Calculations on ScMg2Cu9 (R-3m) with r2SCAN meta-GGA yield an ε_2 at 0.5 eV excluding the intraband (Drude) term of 132, an ε_2 at 0.75 eV excluding the intraband (Drude) term of 66, an ε_2 at 1 eV excluding the intraband (Drude) term of 31, an ε_2 at 1.25 eV excluding the intraband (Drude) term of 16, an ε_2 at 1.5 eV excluding the intraband (Drude) term of 10 and an ε_2 at 2 eV excluding the intraband (Drude) term of 11. With r2SCAN+rVV10, we obtain for AgSn2Se3S (R-3m) an ε_2 at 3 eV excluding the intraband (Drude) term of 5.0 and an ε_2 at 5 eV excluding the intraband (Drude) term of 12. With r2SCAN meta-GGA, we obtain for plutonium diselenide (PuSe2) (P4/nmm) an ε_2 at 3 eV excluding the intraband (Drude) term of 4.4 and an ε_2 at 5 eV excluding the intraband (Drude) term of 7.8. With r2SCAN meta-GGA, we obtain for CaY3Mg4 (P4/mmm) an ε_2 at 0.5 eV excluding the intraband (Drude) term of 59, an ε_2 at 0.75 eV excluding the intraband (Drude) term of 29, an ε_2 at 1 eV excluding the intraband (Drude) term of 18, an ε_2 at 1.25 eV excluding the intraband (Drude) term of 16, an ε_2 at 1.5 eV excluding the intraband (Drude) term of 17 and an ε_2 at 2 eV excluding the intraband (Drude) term of 14. Calculations on Y2IrSi (Amm2) with r2SCAN meta-GGA yield an ε_2 at 3 eV excluding the intraband (Drude) term of 9.4 and an ε_2 at 5 eV excluding the intraband (Drude) term of 7.5. With r2SCAN meta-GGA, we obtain for Ba2RhGa2 (C2/m) an ε_2 at 0.5 eV excluding the intraband (Drude) term of 64, an ε_2 at 0.75 eV excluding the intraband (Drude) term of 40, an ε_2 at 1 eV excluding the intraband (Drude) term of 27, an ε_2 at 1.25 eV excluding the intraband (Drude) term of 23, an ε_2 at 1.5 eV excluding the intraband (Drude) term of 20 and an ε_2 at 2 eV excluding the intraband (Drude) term of 14. With r2SCAN meta-GGA, we obtain for Ni3Al2 (P6_3/mmc) an ε_2 at 3 eV excluding the intraband (Drude) term of 8.1 and an ε_2 at 5 eV excluding the intraband (Drude) term of 8.6. Calculations on YPt6Sb (P4/mmm) with r2SCAN meta-GGA yield an ε_2 at 0.5 eV excluding the intraband (Drude) term of 21, an ε_2 at 0.75 eV excluding the intraband (Drude) term of 28, an ε_2 at 1 eV excluding the intraband (Drude) term of 35, an ε_2 at 1.25 eV excluding the intraband (Drude) term of 37, an ε_2 at 1.5 eV excluding the intraband (Drude) term of 35 and an ε_2 at 2 eV excluding the intraband (Drude) term of 28. With r2SCAN meta-GGA, we obtain for Sc5Mg2NiPd2 (P4/mbm) an ε_2 at 3 eV excluding the intraband (Drude) term of 9.2 and an ε_2 at 5 eV excluding the intraband (Drude) term of 8.6. Calculations on Zr2In3 (P4/m) with r2SCAN meta-GGA yield an ε_2 at 0.5 eV excluding the intraband (Drude) term of 48, an ε_2 at 0.75 eV excluding the intraband (Drude) term of 30, an ε_2 at 1 eV excluding the intraband (Drude) term of 25, an ε_2 at 1.25 eV excluding the intraband (Drude) term of 24, an ε_2 at 1.5 eV excluding the intraband (Drude) term of 23 and an ε_2 at 2 eV excluding the intraband (Drude) term of 20. Calculations on C20H28AuS6 (P-1) with r2SCAN+rVV10 yield an ε_2 at 3 eV excluding the intraband (Drude) term of 0.47 and an ε_2 at 5 eV excluding the intraband (Drude) term of 1.2. Calculations on La5NSe4 (I4/mmm) with r2SCAN+rVV10 yield an ε_2 at 3 eV excluding the intraband (Drude) term of 2.2 and an ε_2 at 5 eV excluding the intraband (Drude) term of 7.6. Calculations on La2PtCuAs2O2 (P-4m2) with r2SCAN meta-GGA yield an ε_2 at 0.5 eV excluding the intraband (Drude) term of 18, an ε_2 at 0.75 eV excluding the intraband (Drude) term of 9.4, an ε_2 at 1 eV excluding the intraband (Drude) term of 4.1, an ε_2 at 1.25 eV excluding the intraband (Drude) term of 1.6, an ε_2 at 1.5 eV excluding the intraband (Drude) term of 1.5 and an ε_2 at 2 eV excluding the intraband (Drude) term of 0.58. With r2SCAN meta-GGA, we obtain for Zr2IrAu (Amm2) an ε_2 at 3 eV excluding the intraband (Drude) term of 16 and an ε_2 at 5 eV excluding the intraband (Drude) term of 9.2. With r2SCAN meta-GGA, we obtain for HfRh5P (P4/mmm) an ε_2 at 3 eV excluding the intraband (Drude) term of 20 and an ε_2 at 5 eV excluding the intraband (Drude) term of 13. Calculations on SrNiSb (C2/m) with r2SCAN+rVV10 yield an ε_2 at 3 eV excluding the intraband (Drude) term of 6.2 and an ε_2 at 5 eV excluding the intraband (Drude) term of 5.3. Calculations on CoIrZnGe (F-43m) with r2SCAN meta-GGA yield an ε_2 at 3 eV excluding the intraband (Drude) term of 9.7 and an ε_2 at 5 eV excluding the intraband (Drude) term of 8.1. Calculations on Cs7Au5H2 (Immm) with r2SCAN meta-GGA yield an ε_2 at 0.5 eV excluding the intraband (Drude) term of 13, an ε_2 at 0.75 eV excluding the intraband (Drude) term of 7.8, an ε_2 at 1 eV excluding the intraband (Drude) term of 7.1, an ε_2 at 1.25 eV excluding the intraband (Drude) term of 2.8, an ε_2 at 1.5 eV excluding the intraband (Drude) term of 1.8 and an ε_2 at 2 eV excluding the intraband (Drude) term of 1.3. Calculations on Sc4GaSe2S (P2/m) with r2SCAN meta-GGA yield an ε_2 at 0.5 eV excluding the intraband (Drude) term of 16, an ε_2 at 0.75 eV excluding the intraband (Drude) term of 18, an ε_2 at 1 eV excluding the intraband (Drude) term of 17, an ε_2 at 1.25 eV excluding the intraband (Drude) term of 16, an ε_2 at 1.5 eV excluding the intraband (Drude) term of 14 and an ε_2 at 2 eV excluding the intraband (Drude) term of 10. Calculations on Ba2ZnTcO6 (Fm-3m) with r2SCAN meta-GGA yield an ε_2 at 3 eV excluding the intraband (Drude) term of 7.5 and an ε_2 at 5 eV excluding the intraband (Drude) term of 0.86. Calculations on CuAgAl2 (Cmcm) with r2SCAN meta-GGA yield an ε_2 at 3 eV excluding the intraband (Drude) term of 13 and an ε_2 at 5 eV excluding the intraband (Drude) term of 3.5. With r2SCAN meta-GGA, we obtain for Ag6InGa2 (P-1) an ε_2 at 0.5 eV excluding the intraband (Drude) term of 103, an ε_2 at 0.75 eV excluding the intraband (Drude) term of 77, an ε_2 at 1 eV excluding the intraband (Drude) term of 48, an ε_2 at 1.25 eV excluding the intraband (Drude) term of 35, an ε_2 at 1.5 eV excluding the intraband (Drude) term of 27 and an ε_2 at 2 eV excluding the intraband (Drude) term of 18. Calculations on Ti2Cu3Al3 (Pmmm) with r2SCAN meta-GGA yield an ε_2 at 0.5 eV excluding the intraband (Drude) term of 77, an ε_2 at 0.75 eV excluding the intraband (Drude) term of 44, an ε_2 at 1 eV excluding the intraband (Drude) term of 32, an ε_2 at 1.25 eV excluding the intraband (Drude) term of 21, an ε_2 at 1.5 eV excluding the intraband (Drude) term of 17 and an ε_2 at 2 eV excluding the intraband (Drude) term of 13. With r2SCAN meta-GGA, we obtain for BaN2 (I4/mmm) an ε_2 at 3 eV excluding the intraband (Drude) term of 0.77 and an ε_2 at 5 eV excluding the intraband (Drude) term of 1.3. With r2SCAN meta-GGA, we obtain for LaAg3Zn (I4mm) an ε_2 at 3 eV excluding the intraband (Drude) term of 5.0 and an ε_2 at 5 eV excluding the intraband (Drude) term of 6.0. Calculations on SrNiGa6 (P4/mmm) with r2SCAN meta-GGA yield an ε_2 at 3 eV excluding the intraband (Drude) term of 21 and an ε_2 at 5 eV excluding the intraband (Drude) term of 6.8. With r2SCAN meta-GGA, we obtain for Sc2Pt9Sb (P4/mmm) an ε_2 at 0.5 eV excluding the intraband (Drude) term of 25, an ε_2 at 0.75 eV excluding the intraband (Drude) term of 39, an ε_2 at 1 eV excluding the intraband (Drude) term of 39, an ε_2 at 1.25 eV excluding the intraband (Drude) term of 33, an ε_2 at 1.5 eV excluding the intraband (Drude) term of 32 and an ε_2 at 2 eV excluding the intraband (Drude) term of 29. With r2SCAN meta-GGA, we obtain for Sr3Mg2Sn4 (C2/m) an ε_2 at 3 eV excluding the intraband (Drude) term of 18 and an ε_2 at 5 eV excluding the intraband (Drude) term of 5.0. With r2SCAN meta-GGA, we obtain for Pt4AuZn5 (P4/mmm) an ε_2 at 0.5 eV excluding the intraband (Drude) term of 59, an ε_2 at 0.75 eV excluding the intraband (Drude) term of 25, an ε_2 at 1 eV excluding the intraband (Drude) term of 17, an ε_2 at 1.25 eV excluding the intraband (Drude) term of 19, an ε_2 at 1.5 eV excluding the intraband (Drude) term of 14 and an ε_2 at 2 eV excluding the intraband (Drude) term of 11. Calculations on La6P3TeSe2 (C2/m) with r2SCAN+rVV10 yield an ε_2 at 0.5 eV excluding the intraband (Drude) term of 6.4, an ε_2 at 0.75 eV excluding the intraband (Drude) term of 10, an ε_2 at 1 eV excluding the intraband (Drude) term of 3.7, an ε_2 at 1.25 eV excluding the intraband (Drude) term of 1.6, an ε_2 at 1.5 eV excluding the intraband (Drude) term of 0.92 and an ε_2 at 2 eV excluding the intraband (Drude) term of 0.98. Calculations on PtAgAu (P3m1) with r2SCAN meta-GGA yield an ε_2 at 3 eV excluding the intraband (Drude) term of 8.8 and an ε_2 at 5 eV excluding the intraband (Drude) term of 5.5. With r2SCAN meta-GGA, we obtain for Ag2Zn3Al3 (C2/m) an ε_2 at 0.5 eV excluding the intraband (Drude) term of 110, an ε_2 at 0.75 eV excluding the intraband (Drude) term of 71, an ε_2 at 1 eV excluding the intraband (Drude) term of 50, an ε_2 at 1.25 eV excluding the intraband (Drude) term of 39, an ε_2 at 1.5 eV excluding the intraband (Drude) term of 35 and an ε_2 at 2 eV excluding the intraband (Drude) term of 29.